Calculated properties

## orthorhombic Ca₂Sn (space group Pnma, No. 62)
r2SCAN results
remark: without LO-TO splitting
highest-frequency Γ mode without LO–TO splitting: 215 cm-1

## gurimite (Ba₃V₂O₈)
r2SCAN results
remark: without LO-TO splitting
highest-frequency Γ mode without LO–TO splitting: 872 cm-1

## trigonal Zn₄MnS₅ (space group P3m1, No. 156)
r2SCAN results
remark: without LO-TO splitting
highest-frequency Γ mode without LO–TO splitting: 346 cm-1

## calcium zincate (CaZn₂(OH)₆·2H₂O)
r2SCAN results
remark: without LO-TO splitting
highest-frequency Γ mode without LO–TO splitting: 3784 cm-1

## orthorhombic Ca₂(O₂)F₅ (space group Cmmm, No. 65)
r2SCAN results
remark: has imaginary modes; without LO-TO splitting
highest-frequency Γ mode without LO–TO splitting: 1726 cm-1

## rhombohedral KGdTe₂ (space group R-3m, No. 166)
r²SCAN+rVV10 results
remark: without LO-TO splitting
highest-frequency Γ mode without LO–TO splitting: 150 cm-1

## cubic NiCu₇ (space group Fm-3m, No. 225)
r2SCAN results
remark: without LO-TO splitting
highest-frequency Γ mode without LO–TO splitting: 268 cm-1

## Cu2MnGeSe4 (space group Pmn21)
r2SCAN results
remark: without LO-TO splitting
highest-frequency Γ mode without LO–TO splitting: 266 cm-1

## Sr2PtHfO6 (space group C2/m)
r2SCAN results
remark: without LO-TO splitting
highest-frequency Γ mode without LO–TO splitting: 815 cm-1

## monoclinic Nd(OH)₂Cl (space group P2₁/m, No. 11)
r2SCAN results
remark: without LO-TO splitting
highest-frequency Γ mode without LO–TO splitting: 3765 cm-1

## orthorhombic AlCrS₃ (space group Cmc2₁, No. 36)
r²SCAN+rVV10 results
remark: without LO-TO splitting
highest-frequency Γ mode without LO–TO splitting: 508 cm-1

## orthorhombic YAlO₃ (space group Cmcm, No. 63)
r2SCAN results
remark: has imaginary modes; without LO-TO splitting
highest-frequency Γ mode without LO–TO splitting: 953 cm-1

## cubic Rb₂AgIrCl₆ (space group Fm-3m, No. 225)
r²SCAN+rVV10 results
remark: has imaginary modes; without LO-TO splitting
highest-frequency Γ mode without LO–TO splitting: 345 cm-1

## TlGaI4 (space group P21/c)
r²SCAN+rVV10 results
remark: without LO-TO splitting
highest-frequency Γ mode without LO–TO splitting: 227 cm-1

## orthorhombic Nd₂NCl₃ (space group Pbcn, No. 60)
r2SCAN results
remark: without LO-TO splitting
highest-frequency Γ mode without LO–TO splitting: 604 cm-1

## Ho2OSeF2 (space group P63/m)
r2SCAN results
remark: without LO-TO splitting
highest-frequency Γ mode without LO–TO splitting: 555 cm-1

## monoclinic Ru₂O₅ (space group C2/m, No. 12)
r2SCAN results
remark: without LO-TO splitting
highest-frequency Γ mode without LO–TO splitting: 812 cm-1

## kalsilite KAlSiO₄ (space group P31c, No. 159)
r2SCAN results
remark: without LO-TO splitting
highest-frequency Γ mode without LO–TO splitting: 1119 cm-1

## In2SeS2 (space group I41md)
r²SCAN+rVV10 results
remark: without LO-TO splitting
highest-frequency Γ mode without LO–TO splitting: 354 cm-1

## Cr4Al11 (space group P-1)
r2SCAN results
remark: has imaginary modes; without LO-TO splitting
highest-frequency Γ mode without LO–TO splitting: 417 cm-1

## Ba2SrI6 (space group P-62m)
r²SCAN+rVV10 results
remark: without LO-TO splitting
highest-frequency Γ mode without LO–TO splitting: 119 cm-1

## tetragonal Na₃OsH₇ (space group P4₂/mnm, No. 136)
r2SCAN results
remark: without LO-TO splitting
highest-frequency Γ mode without LO–TO splitting: 2188 cm-1

## monoclinic NdPO₄
r2SCAN results
remark: without LO-TO splitting
highest-frequency Γ mode without LO–TO splitting: 1098 cm-1

## orthorhombic Li₂Si₂O₅ (space group Ccc2, No. 37)
r2SCAN results
remark: without LO-TO splitting
highest-frequency Γ mode without LO–TO splitting: 1176 cm-1